Calculated properties

amorphous Sn69W17Ga14 oxide
functional: r2SCAN with HSE06's shift
remark: a learned potential made the glass
theoretical Eg (Tauc): 3.299 eV
refractive index (633 nm): 2.047

amorphous As22Ge21Se51S6
functional: r2SCAN with HSE06's shift
remark: a learned potential made the glass; this method failed a lab check: Tauc gap, between like materials
theoretical Eg (Tauc): 1.596 eV

amorphous Si79B21 oxynitride with 24% N
functional: r2SCAN with HSE06's shift
remark: a learned potential made the glass
theoretical Eg (Tauc): 5.474 eV
refractive index (633 nm): 1.570

amorphous Sn77In23 oxide
functional: r2SCAN with HSE06's shift
remark: a learned potential made the glass
theoretical Eg (Tauc): 2.145 eV
refractive index (633 nm): 2.092

amorphous Al0.62Si0.38O1.403N0.191
functional: r2SCAN with HSE06's shift
remark: a learned potential made the glass
theoretical Eg (Tauc): 5.787 eV
refractive index (633 nm): 1.649

amorphous Si31Te69
functional: r2SCAN with HSE06's shift
remark: a learned potential made the glass; this method failed a lab check: Tauc gap, between like materials
theoretical Eg (Tauc): 1.174 eV

amorphous 69HfO2-14.9Nb2O5-9.2ZrO2-6.9GeO2 (mol%)
functional: r2SCAN with HSE06's shift
remark: a learned potential made the glass
theoretical Eg (Tauc): 4.411 eV
refractive index (633 nm): 2.098

amorphous Si0.43Al0.34Zr0.23O1.544N0.191
functional: r2SCAN with HSE06's shift
remark: a learned potential made the glass
theoretical Eg (Tauc): 5.103 eV
refractive index (633 nm): 1.768